[HSE06] cadmium tin phosphide (100)/magnesium germanium arsenide (001) heterointerface, lattice match 3 (remark: not checked against measurements): hole barrier from CdSnP2 into MgGeAs2 = -0.14 eV
[r2SCAN+rVV10] C22H16N2 [P-1]: mean Bader charge on hydrogen atoms = 0.07 e
[PBE0] rhombohedral perovskite lanthanum aluminate, complex formed by Mg replacing Al and Si replacing Al (Mg(Al)–Si(Al)) (remark: a level of Mg_Al–Si_Al may be missing): ε(+/2+) − Ev = 0.49 eV, ε(0/+) − Ev = 0.57 eV
[r2SCAN] Sr2Ca [P-3m1]: magnetization M = 0.01 μ_B/atom
[HSE06 + SOC] interface of gallium arsenide with In0.25Al0.75As0.25P0.75, pseudomorphic on GaAs(001): electron barrier from GaAs into In0.25Al0.75As0.25P0.75 = 0.046 eV
[r2SCAN+rVV10] orthorhombic PuAuCsSe3 [Cmcm]: computed E_gap with SO coupling = 0.15 eV
[G₀W₀@r2SCAN, plus r2SCAN's shift by spin-orbit coupling] skutterudite cobalt triantimonide, on the r2SCAN structure: computed Eg = 0.59 eV; vs expt.: band gap 0.23 eV (skutterudite)
[r2SCAN+rVV10 shifted to the HSE06 gap] CsVSeS2 [P-1]: computed onset–gap separation (E_onset − E_gap) = 0.14 eV, photon energy hν at the 10 per micron onset of direct absorption = 1.77 eV, absorption coefficient at 589 nm from direct transitions = 7.2 per μm, ideal solar conversion efficiency of a 0.5 micron thick PV cell without phonon-assisted absorption = 25.1 %
[r2SCAN] tetragonal Sn6Ir4Zr [I-42m]: Ir quadrupolar coupling constant CQ (absolute value) = 108 MHz, max. NQR freq. (Ir) = 54.8 MHz
[r2SCAN + SOC] trigonal MoPbNaF6 [P-31c]: orbital moment μL of Mo for spins parallel to the c axis = -0.078 μB, m_orb(Mo) for M ∥ [1 −1 0] = -0.074 μB
[r2SCAN with HSE06 band edges] alpha-quartz GeO2 [P3121], Cr on Ge's site, in the growth that favours it most: ΔEf(q = +2) with the Fermi energy at the VBM = -2.83 eV, ΔEf(q = +1) with the Fermi energy at the VBM = -1.41 eV, ΔEf(q = 0) with the Fermi energy at the VBM = 1.10 eV, ΔEf(q = -1) with the Fermi energy at the VBM = 5.99 eV
[r2SCAN+rVV10] Co2Al9(101) on tungsten disulfide (0001) (remark: this method failed a lab check: work of separation): work of separation = 0.72 J/m^2
[r2SCAN with HSE06 band edges] monoclinic dibismuth trimolybdenum dodecaoxide [P21/c], Nb replacing Mo (Nb(Mo)), site 4e at 0.42 0.65 0.11, in the growth that favours it most: ΔEf(q = +2) with the Fermi energy at the VBM = 0.31 eV, ΔEf(q = -1) with the Fermi energy at the VBM = 2.58 eV
[r2SCAN+rVV10 with HSE06 band edges] bismuth indate (100)/zinc selenide (110) heterointerface (remark: this method missed its lab check): electron barrier from ZnSe into BiInO3 = -0.32 eV
[r2SCAN + SOC] trigonal In2Zn3S6 [P3m1], p-type transport (remark: The undoped crystal's own electrons and holes change the coefficient by 10 μV/K or more up to 10¹⁹ per cm³ at 600 K and up to 10¹⁹ at 900 K, and the second set's often at heavier doping and lower temperature too. Those values, of which some even have their sign reversed, hang on the gap, and on giving electrons and holes the same relaxation time. r2SCAN usually makes a gap too narrow. HSE06 gives these bands a gap of 0.74 eV): highest power factor normalised by the relaxation time at 300 K = 6.1 ×10¹⁰ W/(m K² s), highest power factor normalised by the relaxation time at 600 K = 12 ×10¹⁰ W/(m K² s), highest power factor normalised by the relaxation time at 900 K = 16 ×10¹⁰ W/(m K² s)
[HSE06] rhombohedral Mn3LuBa4O12 [R-3m]: maximum magnitude of the atomic-sphere moment μ(Mn) = 2.69 μB, maximum magnitude of the atomic-sphere moment μ(O) = 0.13 μB
[r2SCAN + SOC] tetragonal Zn5Mn [P4/mmm]: orbital moment μL of Mn for spins parallel to the c axis = 0.011 μB, mL(Mn) with spins along the a direction = 0.007 μB
[r2SCAN] monoclinic AuNiF5 [C2/c], Au-197 Moessbauer spectrometry: quadrupole splitting ΔEQ of Au = -2.80 mm/s, Vzz(Au) = -25.5 ×10²¹ V/m², Au quadrupolar asymmetry parameter ηQ = 0.46
[r2SCAN] SrIr6SiAs3 [P-6m2]: G = 55.4 GPa, modulus of elasticity in tension = 153 GPa, Ranganathan–Ostoja-Starzewski anisotropy index = 3.9
[r2SCAN + SOC] monoclinic Co3Fe2 [C2/m]: magnetocrystalline anisotropy coefficient = 0.25 MJ/m³, MAE = 0.018 meV per magnetic atom, anisotropy field = 0.27 T, magnetic hardness parameter √(K/(μ₀M_s²)) = 0.24, theoretical (BH)_max = 450 kJ/m³
[HSE06 + SOC] interface of In0.25Al0.75N with In0.125Al0.375Ga0.5N, pseudomorphic on GaN(0001) (remark: this method failed a lab check: barrier for holes): hole barrier from In0.25Al0.75N into In0.125Al0.375Ga0.5N = -0.129 eV
[HSE06 + SOC] interface of In0.4375Al0.5625As0.5625P0.4375 with indium phosphide, pseudomorphic on GaP0.4375Sb0.5625(001): electron barrier from In0.4375Al0.5625As0.5625P0.4375 into InP = -0.513 eV, computed bandgap of In0.4375Al0.5625As0.5625P0.4375 = 1.961 eV
[r2SCAN] ErPt3/zinc oxide (000-1) metal-semiconductor junction: interface energy E_int = -0.49 J/m^2
[r2SCAN] cubic Zn4P6ON12 [I-43m], at 600 K: lattice thermal conductivity (kL) = 14 W m-1 K-1, isotopically pure lattice thermal conductivity = 14 W m-1 K-1, lattice thermal conductivity κL for 100 nm grains = 6.3 W m-1 K-1, thermal diffusivity α (lattice only) = 4.4 mm²/s, anharmonic linewidth/frequency (heat-capacity-weighted, %) = 2.4
[r2SCAN+rVV10 shifted to the HSE06 gap] orthorhombic PtCsS2 [Cmcm]: absorption coefficient at 589 nm from direct transitions = 16 per μm
[r2SCAN+rVV10 with HSE06 band edges] rhombohedral germanium telluride (11-20)/lead chlorofluoride (001) heterointerface (remark: this method missed its lab check): electron barrier from PbClF into GeTe = -0.09 eV
[G₀W₀@r2SCAN, plus r2SCAN's shift by spin-orbit coupling] tetragonal PbTiO3 [P4mm], on the r2SCAN structure: computed Eg = 3.33 eV
[r2SCAN + SOC] rhombohedral OsKCl6 [R-3]: magnetocrystalline anisotropy coefficient = 1.89 MJ/m³, MAE = 2.4 meV per magnetic atom
[GW (G₀W₀@r2SCAN)] tetragonal silver indium sulfide: computed Eg = 1.71 eV; vs expt.: band gap 1.9 eV (chalcopyrite)
[r2SCAN] SnRuIrO6 [P42nm]: Vzz(Ir) = -25.7 ×10²¹ V/m², Ir quadrupolar asymmetry parameter ηQ = 0.81, Ir quadrupolar coupling constant CQ (absolute value) = 508 MHz, max. NQR freq. (Ir) = 280 MHz
[r2SCAN] tetragonal MnCaSi [P4/nmm]: Weiss temperature θW = -1880 K
[HSE06 + SOC] trigonal Zn2Cu2Ca3P4 [P-3m1]: Seebeck coefficient at zero doping and 300 K with 1/τ(E) ∝ DOS(E) = 963 uV/K